Q: What does harmonic transition-state theory on r2SCAN+rVV10//rev-vdW-DF2 give for cleavage of CO<sub>2</sub>* into CO* and O* on Mo(110) with 10.7 CO per nm² preadsorbed (surface cell area 1.12 nm²) (remark: the same calculation in rev-vdW-DF2 missed its lab check on clean surfaces' barriers; the saddle is mainly another motion than the bond's breaking)?
A: The log10 of the rate constant of the forward reaction in s⁻¹ at 200 °C is 11.1, the log10 of the rate constant of the forward reaction in s⁻¹ at 300 °C is 10.9, the log10 of the rate constant of the forward reaction in s⁻¹ at 400 °C is 10.8 and the log10(k<sub>rev</sub>/s⁻¹) at 300 °C, per site at unit coverages is 1.2.

Q: What does r2SCAN+rVV10 give for one CH4 molecule in PSG with a cation fraction P/(P + Si) of 1/9 (model Si<sub>32</sub>P<sub>4</sub>O<sub>74</sub>) (most stable site in a single supercell, center 2.99 Å from the nearest unperturbed host atom, shortest guest–host distance d(H–O) = 2.53 Å) (remark: not checked against measurements; the glass is a bond-switching model)?
A: The binding energy of the dissolved species in the host (free gas as zero, negative if bound) is -0.31 eV and the zero-point vibrational energy (ZPVE) correction to the solution energy is 0.07 eV.

Q: What does LAK on r2SCAN geometries give for an O atom (bonded to 3 In; 3.10 Å from the defect) at an O vacancy holding one H (charge -1; as H on metal; the missing O was bonded to 1 In and 2 Ga; nearest metals Ga at 1.6 Å, In at 1.6 Å, Ga at 2.2 Å, In at 3.1 Å and Ga at 3.6 Å) in a-InGaZnO<sub>4</sub> obtained at a quenching rate of 3 K ps⁻¹ (remark: such values missed their lab check; a learned potential made the glass; metals trap two of the electrons, and in HSE06 such forms are almost never as stable as charge +1)?
A: The nuclear quadrupole coupling constant C_Q of ¹⁷O is 4.36 MHz.

Q: What does harmonic transition-state theory on optB88-vdW//rev-vdW-DF2 give for CH<sub>3</sub>N(C)CH<sub>2</sub>CHNC* → CH<sub>3</sub>N(C)CH<sub>2</sub>CH* + CN* on Al/Co-terminated CoAl(110) (remark: the same calculation in rev-vdW-DF2 missed its lab check on barriers)?
A: The log10 of the rate constant of the forward reaction in s⁻¹ at 200 °C is 3.9, the log10 of the rate constant of the forward reaction in s⁻¹ at 300 °C is 5.5 and the log10 of the rate constant of the forward reaction in s⁻¹ at 400 °C is 6.7.

Q: What does HSE06 on r2SCAN+rVV10 geometries give for a free-standing (01-11) film of 6 cation layers cut from hexagonal (P-3m1) La2O3 (indexed on a 3.9 × 3.9 × 6.1 Å cell, in-plane lattice relaxed, with areas as cut, bare) (remark: not checked against measurements; the k-mesh can miss a band edge)?
A: The E<sub>ea</sub> relative to the bulk conduction-band edge (mean of both sides) is 0.57 eV.

Task: estimate the rev-vdW-DF2 result for interstitial O in the subsurface of Si-terminated NiSi<sub>2</sub>(111) (most stable subsurface site at depths of 2.58 to 5.16 Å, 2.0 O per nm²) (remark: a whole plane shifted sideways, so it may depend on the slab's size).
Answer: height of O relative to the top atomic plane of the clean surface -4.95 Å, O–Si NN distance 1.69 Å, O–Ni NN distance 1.90 Å and Bader charge on O -1.57 e

Q: What does transition-state theory on HSE06-D3(BJ)//r2SCAN+rVV10 give for the reaction Mo(CO)6 → Mo(CO)5* + CO at a full inhibitor layer of (dimethylamino)trimethylsilane (bound by SiMe3(NMe2) + H* → SiC3H9* + C2H7N; 2.7 per nm²), less one molecule per cell, on amorphous Al2O3 with 7.2 OH per nm² (1.11 nm² cell, gas at 10 Pa) (remark: not checked against measurements; one patch of a glass that a learned potential made; the slab has a lower form; with estimated vibrations)?
A: The log10(r<sub>net</sub> / s⁻¹) per site at 150 °C, competing reactions neglected is -8.4, the log10(r<sub>net</sub> / s⁻¹) per site at 250 °C, competing reactions neglected is -7.0 and the log10(r<sub>net</sub> / s⁻¹) per site at 350 °C, competing reactions neglected is -6.1.

Q: What does DD-r2SCAN give for a Mn dopant on a Hf site in monoclinic hafnium(IV) oxide (P2<sub>1</sub>/c) (net magnetization 4 μB (q = +1), 3 μB (q = 0)) (remark: the spin is unsure; such values missed their lab check)?
A: The E<sub>em</sub>^vert (e⁻ capture, initial q = +1) is 4.29 eV.

Task: estimate the LC-ωPBE-D3(BJ)/SMD//B3LYP-D4 result for the aqueous cleavage of the Si-H bond of Si(OSiH3)3-H (a cluster model of silicon's native oxide) by water (3 additional explicit water molecules, pure water, associative mechanism) (remark: this method missed its lab check; the change with temperature is unreliable).
Answer: log10 of the pseudo-first-order Eyring rate constant per bond in s⁻¹ at 80 °C in pure water -5.4 and log10 of the pseudo-first-order Eyring rate constant per bond in s⁻¹ at 160 °C in pure water -3.7

Q: What does rev-vdW-DF2//r2SCAN+rVV10 give for the reaction O-H* + MoOCl4 → O-MoOCl3* + HCl on m-ZrO<sub>2</sub>(-111) hydroxylated with 4.5 bridging OH nm⁻² (1.33 nm² supercell) (remark: r2SCAN+rVV10 missed its lab check on barriers; a lower path may exist; includes a rearrangement of the surface)?
A: The activation energy from the adsorbed state is 0.42 eV.

Task: estimate the ωB97M-V/C-PCM//B3LYP-D4 result for the aqueous cleavage of the Si-C bond of Si(OH)3-C≡CH (a cluster model of a low-k film, as made or after a plasma) by HF2⁻ (3 additional explicit water molecules, 1 M etchant, associative pathway, not the lowest path found) (remark: this method missed its lab check).
Answer: largest free energy barrier at 25 °C measured from the reactants or any preceding minimum 63.3 kJ mol⁻¹

Task: estimate the rev-vdW-DF2 result for the band of the O-H stretch of hydrogen-bonded OH bonded to Si (the lower in wavenumber of 2 such; one mode per cell) at the reacting site before the step O-H* + SiH3(NiPr2) → O-SiH3* + HNiPr2 on a-SiO<sub>2</sub> with 4.1 surface OH sites per nm² (cell area 1.5 nm²) (remark: such values missed their lab check in r2SCAN+rVV10; one small patch, and a learned potential made the glass).
Answer: wave number (harmonic) 3373 cm^-1

Q: What does r2SCAN ΔSCF on HSE06 geometries give for a Si atom (bonded to 4 N at 1.74 to 1.80 Å; 6.8 Å into the amorphous Si3N4 from the interface) in a stack of SiO<sub>2</sub>/Si<sub>3</sub>N<sub>4</sub> (remark: atoms' shifts narrowly missed their lab check; one small model of the interface; the frozen core made Si's shifts 12% too large in test molecules)?
A: The Si 2p binding energy shift relative to the average inside the amorphous Si<sub>3</sub>N<sub>4</sub> is 0.31 eV.

Task: estimate the DFT-HSE06 result for interstitial H next to interstitial O in diamond cubic Si (Fd-3m) (net spin 0 μB at charge +1 and 1 μB at charge 0) (remark: one charge is never the lowest (negative U); such barriers missed their lab check, and real ones can be far lower).
Answer: ΔE<sub>b</sub> for e⁻ capture (Marcus), initial charge state +1 0.04 eV

Q: What does r2SCAN+rVV10 give for the removal of one surface atom as GeH(g) on H/Ge(100), coverage 3.1 H nm⁻², adsorbed on the clean p(2×2) buckled-dimer reconstruction (1.28 nm² surface cell) (remark: not checked against measurements; an upper bound)?
A: The energy cost of removal at the easiest site found, with any ligands abstracted from the surface is 5.37 eV.

Q: What does PBEsol on r2SCAN+rVV10 geometries give for a (11-20) slab in vacuum with 8 cation layers cleaved from bulk wurtzite GaN (space group P6_3mc) (uncovered surfaces) (remark: not checked against measurements)?
A: The surface formation energy (mean of both faces) is 1.86 J m⁻², the total energy with respect to the bulk wurtzite structure (space group P63mc) is 416.2 meV per cation and the vacuum-level difference ΔE<sub>vac</sub> between the two sides (absolute value) is 0.00 eV.

Q: What does transition-state theory on optB88-vdW//r2SCAN+rVV10 give for the reaction O-H* + Hf(NMe2)4 → O-Hf(NMe2)3* + HNMe2 (Hf(NMe2)4 = tetrakis(dimethylamido)hafnium) at a full inhibitor layer of trimethoxy(propyl)silane (bound by Si(nPr)(OMe)3 + H* → SiC5H13O2* + CH4O; 2.0 per nm²) on amorphous TiO2 with 4.1 OH per nm² (1.46 nm² cell, gas at 10 Pa) (remark: not checked against measurements; from a constrained structure, not a true saddle; one patch of a glass that a learned potential made; other bonds change too; the top may be a constrained point on the way into the layer; with estimated vibrations)?
A: The log10(r<sub>net</sub> / s⁻¹) per site at 150 °C, competing reactions neglected is 0.2, the log10(r<sub>net</sub> / s⁻¹) per site at 250 °C, competing reactions neglected is -1.0 and the log10(r<sub>net</sub> / s⁻¹) per site at 350 °C, competing reactions neglected is -1.8.

Q: What does scalar-relativistic ωB97M-V give for the gallium–tin neutral-atom pair in isolation (vs. E<sub>cm</sub>, classical scattering on the repulsive part of V(r), lowest state found) (remark: not checked against measurements)?
A: The momentum transfer cross-section σ<sub>mt</sub> at a collision energy of 100 eV is 4.48 Å², the momentum transfer cross-section σ<sub>mt</sub> at a collision energy of 300 eV is 2.89 Å², the momentum transfer cross-section σ<sub>mt</sub> at a collision energy of 1000 eV is 1.60 Å² and the momentum transfer cross-section σ<sub>mt</sub> at a collision energy of 3000 eV is 0.839 Å².

Task: estimate the rev-vdW-DF2 result for *BH<sub>3</sub> → *BH<sub>2</sub> + *H on Rh(111) predosed with chlorine to 7.0 atoms nm⁻² (surface cell area 1.01 nm²) (remark: this method missed its lab check on clean surfaces' barriers; any barrier to entering the layer is left out).
Answer: E<sub>TS</sub> − E(gas-phase reactant) -1.43 eV

Q: What does r2SCAN on r2SCAN+rVV10 geometries give for a clean Cu<sub>2</sub>O(111) slab (remark: another termination may be more stable; the surface is metastable, as it has a lower form)?
A: The high-frequency dielectric constant along the surface normal at the centre of a thin slab is 9.9.

Q: What does r2SCAN-D4//ωB97X-D3(BJ) give for the gas-phase dissociation Hf(NEtMe)4 → Hf(NEtMe)3 + NEtMe (remark: not checked against measurements)?
A: The ΔE<sub>diss</sub>(0 K) is 3.82 eV.

Task: estimate the harmonic transition-state theory on rev-vdW-DF2 result for SiCl<sub>2</sub>F* → SiClF* + Cl* on the Ni/Si-terminated NiSi(010) surface (lattice parameters b < a < c) (remark: this method missed its lab check on barriers).
Answer: log10 of the rate constant of the forward reaction in s⁻¹ at 200 °C 11.5, log10 of the rate constant of the forward reaction in s⁻¹ at 300 °C 11.6, log10 of the rate constant of the forward reaction in s⁻¹ at 400 °C 11.7 and log10(k<sub>rev</sub>/s⁻¹) at 300 °C, per site at unit coverages 6.0

Task: estimate the DFT-HSE06 result for C on O's site in rutile GeO2 (P42/mnm).
Answer: ZPL (h⁺ capture at q = -1) 2.12 eV, Franck–Condon relaxation energy on hole trapping by the -1 charge state 0.90 eV, ⟨ħω⟩ (h⁺ capture, initial q = -1) 74 meV, lower limit on the Huang–Rhys factor for hole capture by a center of charge -1 12.0, ΔE<sub>b</sub> (classical, nonradiative hole capture, q = -1) 0.42 eV and E<sub>em</sub> (radiative h⁺ capture, initial charge -1) 1.22 eV

Task: estimate the r2SCAN-D4//ωB97X-D3(BJ) result for gaseous RhCp(NMe3) (name: (cyclopentadienyl)(trimethylamine)rhodium) (remark: not checked against measurements; a ground state's spin is unsure; the ion is at best metastable).
Answer: anion VDE 0.57 eV

Task: estimate the HSE06 on r2SCAN geometries result for the coherent (111) twin boundary in aluminium antimonide (AlSb) (F-43m) (rotation-type twin, free-carrier density 10×10²⁰ h⁺/cm³) (remark: not checked against measurements; the cell has little or no gap).
Answer: fault energy per unit area 11.1 mJ/m²

Task: estimate the scalar-relativistic CCSD(T) result for the cobalt–iridium neutral-atom pair in isolation (vs. E<sub>cm</sub>, classical scattering on the repulsive part of V(r), lowest state found) (remark: not checked against measurements; less sure, as one determinant describes the pair poorly).
Answer: momentum transfer cross-section σ<sub>mt</sub> at a collision energy of 100 eV 4.07 Å²

Task: estimate the r2SCAN+rVV10 result for polar orthorhombic (Pca21) HfO<sub>2</sub> with Ba on 3.12% of the cation sites and compensating vacancies on 1.56% of the O sites (film orientation (001), 0% biaxial strain, Hf<sub>31</sub>BaO<sub>63</sub> simulation cell, one quasi-random structure).
Answer: average QTAIM atomic charge of Ba 1.52 e, average QTAIM atomic charge of Hf 2.73 e and average QTAIM atomic charge of O -1.36 e

Task: estimate the DFT-HSE06 result for Ga on P's site in zinc-blende InP (F-43m) (net spin 3 μB at charge +1 and 2 μB at charge 0) (remark: the same atoms are lower as another defect; the spin is unsure; such values missed their lab check).
Answer: reorganisation energy λ for q = +1, starting at the q = 0 equilibrium geometry 0.27 eV, Huang–Rhys S of the final charge state +1 after a vertical transition at the geometry of charge state 0 19, effective vibrational quantum ħΩ at charge +1 along the generalized coordinate Q between charge states +1 and 0 13 meV, reorganisation energy λ for q = 0, starting at the q = +1 equilibrium geometry 0.31 eV, Huang–Rhys S of the final charge state 0 after a vertical transition at the geometry of charge state +1 19 and effective vibrational quantum ħΩ at charge 0 along the generalized coordinate Q between charge states +1 and 0 16 meV

Q: What does r2SCAN+rVV10 give for w-AlN:La with La at 8.33% of cation sites, located in every other (0001) cation plane (Al<sub>44</sub>La<sub>4</sub>N<sub>48</sub> supercell, zero stress)?
A: The static dielectric constant perpendicular to c at fixed strain is 9.53 and the static k value along c at fixed strain is 10.53.

Q: What does PBE0-D3(BJ)//ωB97X-D3(BJ) give for the gas-phase dissociative electron attachment e⁻ + HfCl4(NHMe2) → HfCl4⁻ + HNMe2 (remark: not checked against measurements)?
A: The thermochemical threshold at 0 K is -0.03 eV.

Q: What does r2SCAN+rVV10//rev-vdW-DF2 give for the reaction H2O* + O* → 2 OH* on Ru/Si-terminated CsCl-type RuSi(110) (remark: not checked against measurements)?
A: The reaction energy with each species adsorbed separately is 0.05 eV.

Q: What does DFT-r2SCAN give for wurtzite Ga0.75Sc0.25N with B on 2.08% of the cation sites (stress-free, one quasi-random Ga35Sc12BN48 cell) (remark: not checked against measurements)?
A: The stiffened longitudinal acoustic velocity along c is 7.35 km s⁻¹.